crystal; symmetry; system; method; remark; result
TiRhCoNi; Pmmm; -; DFT (LDA); doubtful: it includes the strain energy of another functional's geometry; ΔE_mix vs. P4/mmm TiRhCo2 and P4/mmm TiRhNi2 33.60 meV per atom
cubic SrPbFeBiO6; No. 216; on the lattice of SrPbFeNbO6; PET-OMat-S (machine-learned potential); without LO-TO splitting; highest optical phonon frequency at Γ 829 1/cm
rhombohedral Y5C; No. 166; on the lattice of La5C; r2SCAN+D3(BJ); -; "average nearest-neighbor distance 3.114 angstrom; avg. 1NN shell distance (Y site) 3.527 angstrom"
orthorhombic LiMgTlO3; No. 44; -; MACE-MPA-0+D3(BJ) (machine-learned potential); -; average volume per atom 11.1 Å3/atom
tetragonal CdPt5P; No. 123; -; PET-OMat-S (machine-learned potential); without LO-TO splitting; highest optical phonon frequency at Γ 306 1/cm
cubic ScRhZn4; No. 216; -; HSE12; -; theoretical band gap 0.59 eV
312 MAX phase Ti3C2Sn; -; -; r2SCAN+SOC; -; average volume per atom 13.3 Å3/atom
tetragonal Hf3TiCN3; No. 99; -; DFT-PBEsol; -; average volume per atom 11.2 Å3/atom
1T-niobium(IV) telluride; No. 164; -; DFT-HSE06; -; "density of states within about 0.2 eV of the Fermi energy 0.519 states/eV per atom; average band velocity magnitude at EF 5.648 10⁵ m/s"
tetragonal Sn3GeO4; No. 107; -; r2SCAN+rVV10; -; highest phonon frequency at q = 0 for the cell used in the calculation 550.8 1/cm
tetragonal NaLaVO4; No. 129; -2.25% uniaxial strain along [001], other dimensions held; SevenNet-0 (machine-learned potential); not the ground state; lowest zone-center optical phonon frequency (negative if imaginary) 62.95 1/cm
tetragonal FeCoSi4; No. 97; -; DFT-r2SCAN; -; "density of states within about 0.4 eV of the Fermi energy 0.524 states/eV per atom; highest phonon frequency at q = 0 for the cell used in the calculation 444.9 1/cm"
orthorhombic In2Ga2As2PSb; No. 35; -; DFT-HSE06; -; average electron effective mass 0.04 m_e
Sn6SiC; P3m1; -; DFT-PBEsol; -; density of states within about 0.2 eV of the Fermi energy 0.316 states/eV per atom
rhombohedral CaCd2ZnTe4; No. 160; -; DFT (LDA); -; hole effective mass (harmonic mean over directions) 0.355 m_e
tetragonal K2LiScI2Br4; No. 87; -; DFT-HSE06; -; theoretical Eg^dir 4.128 eV